We ran DFT (PBEsol) on NaLiAsPN4 (space group I-4) (+0.75% uniaxial deformation along [001]) and found that its computed electronic band gap is 3.89 eV. We ran HSE06@PBE on BeZn3S4 (space group P3m1) and found that its computed electronic band gap is 3.91 eV. We ran PW91 on wurtzite AlAs (space group P63mc) (remark: doubtful: it includes the strain energy of another functional's geometry) and found that its relative total energy (Pa-3 phase taken as zero) is -149.2 meV/atom. We ran SevenNet-l3i5 (machine-learned potential) on PbSc2ZrO6 (space group I-42m) and found that its formation energy is -2.78 eV/atom. When ScGe2SbSe5 (space group P3m1) (+3% uniaxial deformation along [1-100]) is calculated with hybrid DFT (HSE06), the computed smallest valence-to-conduction band gap at the same k-point is 1.002 eV. When WMoSe2Te2 (space group P-6m2) is calculated with GW (G0W0 from LDA) (remark: doubtful), the computed electronic band gap is 1.08 eV. When HfGeSiN4 (space group Cm) (-2.4% biaxial strain in the (001) plane) is calculated with DFT (PBE), the maximum first-shell bond length around hafnium is 2.227 Å and the ε_zz (z normal to the (001) plane) is 1.708 %. When a sheet of ZrTiTe4 is calculated with DFT (PBEsol), the workfunction is 4.92 eV.